Compound & System & Functional & Remark & Change in oxygen K-edge X-ray absorption onset energy from that of the same atom without the defect [eV] & E_centroid(with defect) − E_centroid(without defect) for the same atom's O K-edge absorption [eV] \\
\hline
amorphous InGaZnO4 of low density (5.24 g/cm³) & O atom (neighbours Ga at 1.86 Å (which has 3 O), Zn at 1.87 Å (4 O), In at 2.06 Å (6 O); 2.84 Å from the defect) at an O vacancy (charge 0; the missing O was bonded to 1 In, 1 Ga and 1 Zn; nearest metals Ga at 1.4 Å, Zn at 1.8 Å, In at 2.2 Å, Zn at 3.0 Å and In at 3.5 Å) & r2SCAN with half a core hole & such values missed their lab check; a learned potential made the glass & -0.51 & -0.12 \\